Simulation summary

| Formula | Space group | System | Theory | Remark | Result |
|---|---|---|---|---|---|
| Y8Sb3PTe4 | R-3m | neutral point defect V_Te (site 1 of 2), 32 atoms per supercell | r²SCAN | - | average outward displacement of the defect's nearest neighbors 0.057 angstrom; maximum atomic displacement in the host lattice 0.066 angstrom |
| Nb4Ti4Si5Ge3 | Pm | neutral point defect V_Nb (next to 4 Ge, 2 Nb, 4 Si and 2 Ti), 32 atoms per supercell | r²SCAN | - | average outward displacement of the defect's nearest neighbors -0.053 angstrom; maximum atomic displacement in the host lattice 0.374 angstrom |
| Fe3Tl2S4 | C2/m | neutral point defect Fe_Tl, 36 atoms per supercell | r²SCAN | - | average outward displacement of the defect's nearest neighbors -0.121 angstrom; maximum atomic displacement in the host lattice 0.540 angstrom |
| ZnGa5O8 | I-4m2 | neutral Ga vacancy (6-fold site), 28-atom cell | r²SCAN | - | average outward displacement of the defect's nearest neighbors 0.197 angstrom; maximum atomic displacement in the host lattice 0.246 angstrom |
| RuHf2Si2 | P4/mbm | neutral point defect Ru_Si, 30 atoms per supercell | r²SCAN | - | average outward displacement of the defect's nearest neighbors 0.018 angstrom; maximum atomic displacement in the host lattice 0.084 angstrom |
| BaY2O4 | Cmcm | neutral Y vacancy, 28-atom cell | r²SCAN | - | average outward displacement of the defect's nearest neighbors 0.239 angstrom; maximum atomic displacement in the host lattice 0.556 angstrom |
| Pd12Hf3Mg | P4/mmm | neutral point defect Mg_Hf (site 2 of 2), 32 atoms per supercell | r²SCAN | - | average outward displacement of the defect's nearest neighbors 0.004 angstrom; maximum atomic displacement in the host lattice 0.057 angstrom |
| Cr3Cu2AsS8 | R-3m | neutral point defect As_Cr, 28 atoms per supercell | PBEsol | - | average outward displacement of the defect's nearest neighbors 0.082 angstrom; maximum atomic displacement in the host lattice 0.105 angstrom |
| BiPt2Se3 | R-3m | neutral point defect V_Bi, 48 atoms per supercell | r2SCAN+D3(BJ) | - | average outward displacement of the defect's nearest neighbors -0.018 angstrom; maximum atomic displacement in the host lattice 0.083 angstrom |
| Mn4ZnGaC2 | P-6m2 | neutral Ga vacancy, 32-atom cell | r²SCAN | - | average outward displacement of the defect's nearest neighbors -0.010 angstrom; maximum atomic displacement in the host lattice 0.032 angstrom |
| Al5Ga2InN8 | Pmm2 | neutral point defect V_Al (site 4 of 4), 32 atoms per supercell | r²SCAN | - | average outward displacement of the defect's nearest neighbors 0.139 angstrom; maximum atomic displacement in the host lattice 0.157 angstrom |
| Ba3SrPt3 | R-3 | neutral Ba vacancy, 28-atom cell | r²SCAN | - | average outward displacement of the defect's nearest neighbors 0.327 angstrom; maximum atomic displacement in the host lattice 0.608 angstrom |
| Al3N2As | P3m1 | neutral point defect V_Al (site 6 of 6), 36 atoms per supercell | r²SCAN | - | average outward displacement of the defect's nearest neighbors 0.218 angstrom; maximum atomic displacement in the host lattice 2.193 angstrom |
| Ba8Sb4OH2 | I4/mmm | neutral Ba vacancy (next to 4 H), 30-atom cell | r²SCAN | - | average outward displacement of the defect's nearest neighbors 0.177 angstrom; maximum atomic displacement in the host lattice 0.236 angstrom |
| AlGaBAs3 | Cm | neutral point defect V_As (site 2 of 3), 36 atoms per supercell | r²SCAN | doubtful: the result may have an error that comes from the set-up or the analysis | average outward displacement of the defect's nearest neighbors 0.369 angstrom |
| Hg2CdSeTe2 | Imm2 | neutral point defect V_Te (next to 2 Cd and 2 Hg), 30 atoms per supercell | r²SCAN | - | average outward displacement of the defect's nearest neighbors -0.225 angstrom; maximum atomic displacement in the host lattice 0.980 angstrom |
| Ag2SrSiSSe3 | P1 | neutral point defect V_Se (site 3 of 3), 32 atoms per supercell | HSE06 | - | average outward displacement of the defect's nearest neighbors -0.576 angstrom; maximum atomic displacement in the host lattice 1.561 angstrom |
| GaSeS | P1 | neutral point defect V_Ga (next to 2 S and 2 Se), 36 atoms per supercell | r²SCAN | - | average outward displacement of the defect's nearest neighbors -0.195 angstrom; maximum atomic displacement in the host lattice 1.286 angstrom |
| Pb5CdSe3Te3 | Pmm2 | neutral Pb vacancy (site 5 of 5), 24-atom cell | r²SCAN | - | average outward displacement of the defect's nearest neighbors 0.078 angstrom; maximum atomic displacement in the host lattice 0.450 angstrom |
| Sn2Pt9Mn | P4/mmm | neutral point defect V_Pt (site 1 of 4), 24 atoms per supercell | r²SCAN | - | average outward displacement of the defect's nearest neighbors -0.032 angstrom; maximum atomic displacement in the host lattice 0.049 angstrom |
| In6P2As3Sb | C2 | neutral point defect In_As (site 3 of 3), 36 atoms per supercell | r²SCAN | - | average outward displacement of the defect's nearest neighbors 0.113 angstrom; maximum atomic displacement in the host lattice 0.240 angstrom |
| SnZr2Mg | I4/mmm | neutral point defect Mg_Zr, 36 atoms per supercell | r²SCAN | - | average outward displacement of the defect's nearest neighbors -0.005 angstrom; maximum atomic displacement in the host lattice 0.041 angstrom |
| In4AuPd15 | P4/mmm | neutral point defect V_Pd (site 5 of 6), 40 atoms per supercell | r²SCAN | - | average outward displacement of the defect's nearest neighbors -0.040 angstrom; maximum atomic displacement in the host lattice 0.072 angstrom |
| SnFe2Ba3O9 | P4/mmm | neutral point defect V_O (site 4 of 4), 30 atoms per supercell | r²SCAN | - | average outward displacement of the defect's nearest neighbors 0.159 angstrom; maximum atomic displacement in the host lattice 0.159 angstrom |
| GaInMg2Ba | I4mm | neutral point defect Ba_Mg, 25 atoms per supercell | r²SCAN | - | average outward displacement of the defect's nearest neighbors 0.275 angstrom; maximum atomic displacement in the host lattice 0.322 angstrom |
| CrTi3Zr2N6 | C2/m | neutral point defect Cr_Zr, 24 atoms per supercell | PBEsol | - | average outward displacement of the defect's nearest neighbors -0.080 angstrom; maximum atomic displacement in the host lattice 0.118 angstrom |
| MnBaCO3F2 | P6_3/m | neutral point defect V_Ba, 48 atoms per supercell | r²SCAN | - | average outward displacement of the defect's nearest neighbors 0.159 angstrom; maximum atomic displacement in the host lattice 0.194 angstrom |
| Fe4MoMg | F-43m | neutral point defect V_Mg, 24 atoms per supercell | r²SCAN | doubtful | average outward displacement of the defect's nearest neighbors -0.036 angstrom; maximum atomic displacement in the host lattice 0.071 angstrom |
| Ag6Sr2Ba | P6/mmm | neutral point defect V_Sr, 27 atoms per supercell | r²SCAN | - | average outward displacement of the defect's nearest neighbors 0.022 angstrom; maximum atomic displacement in the host lattice 0.040 angstrom |
| Ni3YSi2 | P6_3/mmc | neutral point defect V_Si, 36 atoms per supercell | r²SCAN | - | average outward displacement of the defect's nearest neighbors -0.089 angstrom; maximum atomic displacement in the host lattice 0.447 angstrom |
| AgPdPtMg | Pmmm | neutral point defect Pt_Ag, 32 atoms per supercell | r²SCAN | - | average outward displacement of the defect's nearest neighbors -0.022 angstrom; maximum atomic displacement in the host lattice 0.050 angstrom |
| NbTaAsP | P1 | neutral point defect As_P (site 1 of 2), 24 atoms per supercell | r²SCAN | - | average outward displacement of the defect's nearest neighbors 0.044 angstrom; maximum atomic displacement in the host lattice 0.048 angstrom |